Calculated properties

W2IrAg in Pmm2, at 4 GPa by PBEsol → density of states within about 0.2 eV of the Fermi level 0.650 states/eV per atom, mean Fermi velocity 3.953 10⁵ m/s
Zr2AuAl3 in R-3m, rhombohedral by HSE06 → density of states within about 0.2 eV of the Fermi level 0.426 states/eV per atom
Hf2TaMn3 in R-3m by SCAN → density of states within about 0.2 eV of the Fermi level 0.842 states/eV per atom, spin polarisation near the Fermi level -37.57 %, largest spin moment on one atom 2.232 μB
SrZn3Ga in I4mm, tetragonal, +0.75% biaxial strain in the (110) plane by v2-sregTM → density of states within about 0.2 eV of the Fermi level 0.451 states/eV per atom
LuPt5 in P6/mmm by PBEsol → density of states within about 0.2 eV of the Fermi level 0.715 states/eV per atom
Mo4AuGeC2 in P-6m2, hexagonal by PBEsol+SOC → density of states within about 0.2 eV of the Fermi level 0.583 states/eV per atom
Y3Ni2Au3 in P-62m by r2SCAN → density of states within about 0.2 eV of the Fermi level 0.670 states/eV per atom
AlYAu2 in Fm-3m, cubic by WC → density of states within about 0.2 eV of the Fermi level 0.419 states/eV per atom, mean Fermi velocity 8.053 10⁵ m/s